amorphous InGaZnO_x (In/Ga/Zn molar ratio 2/1/3), O atom (neighbours In at 2.15 Å (which has 6 O), In at 2.15 Å (6 O), In at 2.18 Å (5 O), In at 2.19 Å (5 O); 2.98 Å from the defect) at an O vacancy holding one H (charge +1; as H on metal; the missing O was bonded to 2 In and 2 Zn; nearest metals Zn at 2.0 Å, In at 2.3 Å, In at 2.3 Å, Zn at 3.0 Å and Zn at 3.1 Å) / LAK on r2SCAN geometries (remark: such values missed their lab check; a learned potential made the glass) / NQCC C_Q for ¹⁷O: 1.79 MHz / quadrupolar asymmetry parameter η_Q: 0.88
CHCHCCH(O)CH2CH2CCH(a) → CHCHCCH(O)CH2CH2CC(a) + H(a) on the Rh(100) facet / rev-vdW-DF2 (remark: this method missed its lab check) / E_a from the adsorbed reactant: 0.70 eV
tetragonal rutile SnO2, substitutional cobalt on the tin site, neutral, 1 unpaired electron / PBEsol / interatomic separation r(Co-O) for the 2 O atoms closest to Co: 1.91 Å / Co–O distance (3rd to 6th nearest O atoms): 1.93 Å
gas-phase ligand exchange via proton transfer In(CH3)3 + (CH3)2NNH2 → In(CH3N(CH3)NH)(CH3)2 + CH4 / transition-state theory with Eckart tunneling on r2SCAN-D4//ωB97X-D3(BJ) (remark: the same calculation in ωB97M-V missed its lab check on rates) / log10 k at 100 °C (high-pressure limit, k in cm³ molecule⁻¹ s⁻¹): -21.1 / log10 k at 200 °C (high-pressure limit, k in cm³ molecule⁻¹ s⁻¹): -20.0 / log10 k at 300 °C (high-pressure limit, k in cm³ molecule⁻¹ s⁻¹): -19.3 / log10 k at 400 °C (high-pressure limit, k in cm³ molecule⁻¹ s⁻¹): -18.7
an α-In2Se3-type monolayer of Al2Se2Te (Se-Al-Te-Al-Se from the bottom), uniform polarization reversal at fixed lattice, starting with the fourfold metal below and sixfold above, s is the path length over all atoms / r2SCAN+rVV10 (remark: not checked against measurements; the gap closes away from the polar form, so it's sensitive to the k-mesh) / relative energy at s = 2.19 Å: 31.3 meV per 5-atom cell / relative energy at s = 2.51 Å: 18.8 meV per 5-atom cell
CH3CHOH(a) → CH3CHO(a) + H(a) on the Ni(111) facet / r2SCAN+rVV10//rev-vdW-DF2 (remark: the same calculation in rev-vdW-DF2 missed its lab check) / E_a from the adsorbed reactant: 0.80 eV
Co (space group P63/mmc), step along [1-210] (that of faces tilted towards (10-10)) on the (10-11) surface, unreconstructed, terrace ending in a close pair of planes, one layer high, from the vicinal (40-43) surface with terraces 17.0 Å wide, lowest-energy edge termination in PBEsol, whose least coordinated atom is Co with 8 neighbours / PBEsol (remark: such dipoles came out smaller than the few measured ones) / step dipole moment per repeat unit (positive when it reduces the work function): 0.034 D
GaN, substitutional magnesium on the gallium site complexed with a beryllium interstitial, charge +1, Cs symmetry, local vibrational mode: the 8th highest of 8, mostly of atoms other than the defect's Be, in a phonon gap / r2SCAN / mode KE fraction on one Mg (2.26 Å from defect Be): 0.16 / mode kinetic energy fraction on the defect Be: 0.05 / normalized kinetic energy distribution (KED) weight of the Ga atom contributing most to the mode out of 4 nearby: 0.05 / fractional contribution of a nearby gallium atom to the kinetic energy of the mode (2nd highest of 4 such contributions): 0.04 / fraction of the mode's kinetic energy on a nearby Ga atom (3rd largest contribution among 4 such atoms): 0.04 / higher of the kinetic energy distribution (KED) fractions for the 2 gallium atoms 2.60 Å from the defect's beryllium: 0.03
InAlP2 (space group P-4m2, tetragonal), substitutional titanium on the aluminum site / r2SCAN with HSE06 band edges (remark: such peaks were too low in GaN; this method missed its lab check on levels) / emission peak energy for radiative electron capture in charge state +1: 1.09 eV
monoclinic HfO2, substitutional strontium on the hafnium site complexed with a copper interstitial, charge +2, spin 1/2, about C1 symmetry, nucleus: Hf with 7 O at 2.03 to 2.26 Å, 3.12 Å from the atom with the most spin / HSE06 / ∫(ρ↑ − ρ↓) dV over the atom's Voronoi cell: -0.004 electrons / integrated d spin density inside the atomic PAW sphere: -0.003 electrons
initially bare GaAs(110), then modified (added Cl: 8.9 per nm²), recoil ejection of GaCl3 from the surface, kick along the outward normal to the group GaCl3 as a whole, which has 1 Ga-Cl bond to the surface and whose Ga lies 1.78 Å below the highest atom, 1.35 nm² cell at 0 K / r2SCAN (remark: on a coarse k-mesh that may miss the band edges) / calculated VBM–CBM gap of the slab before the recoil kick: 1.89 eV
formation of solid TiSi2 from gaseous Ti(CH3CH(CH3)O)4 and 2 SiH3Cl with 4 CH3C(CH3)O, 4 H2 and 2 HCl as gaseous by-products / RPBE//rev-vdW-DF2 (remark: this method missed its lab check, putting depositions too far uphill) / reaction energy (electronic): 5.75 eV / Gibbs free energy change at 200 °C for gaseous reactants and products each at 1 bar: 0.24 eV / Gibbs free energy change at 300 °C for gaseous reactants and products each at 1 bar: -0.74 eV / Gibbs free energy change at 400 °C for gaseous reactants and products each at 1 bar: -1.73 eV
gas-phase reaction Ru(acac)2(CO)2 + C6H5OH → Ru(OC6H5)(acac)(CO)2 + Hacac, second reactant: a molecular model of a phenolic hydroxyl; surface modeled: an oxidised carbon mask, or a resist; Hacac: acetylacetone (enol), acac: acetylacetonate / ωB97X-D3(BJ) (remark: the new group bends back onto the metal, which a surface may not allow) / Ru–O internuclear separation for the new bond in the first-listed product: 2.07 Å / Mayer bond order of the new Ru-O bond in the first product: 0.61 / charge on Ru in the first product from Hirshfeld population analysis: 0.44 e
H-passivated 4H-SiC(0001) with one H per top-layer Si atom, band of the antisymmetric N-C stretch of CH3 bonded to N (mixed with the rock of CH3 bonded to N; 2 modes per cell) at the reacting site after the step Si-H* + Hf(NMe2)4 → Si-Hf(NMe2)3* + HNMe2, 1.0 nm² cell / PBEsol (remark: not checked against measurements; the product may have lower forms) / surface-normal component of the infrared intensity per cell: 0.0 km/mol
SiH3Cl* → SiH3* + Cl* on the Si-terminated tetragonal MoSi2(112) surface with 4.0 N(CH3)2/nm² preadsorbed, 1.24 nm² cell / RPBE//rev-vdW-DF2 (remark: an adsorbed state may be short-lived; the barrier may be too low, as DFT didn't follow the whole path) / reverse activation barrier from the separately adsorbed products: 1.73 eV
beta-Ga2O3 (space group C2/m, monoclinic), substitutional nickel on the gallium site, octahedral Ga site, charge +1, no free-carrier scattering, 1e20 defects/cm³ / PBEsol (partly with r2SCAN force constants) + T-matrix and Boltzmann transport (remark: the same calculation in r2SCAN missed its lab check on dopants that give free carriers; the defect's scattering is probably a little low; the change in the bonds probably reaches beyond the atoms calculated; the longest shear waves are probably too slow) / average defect scattering rate of 1 THz phonons from the force-constant difference alone: 0.18 ns⁻¹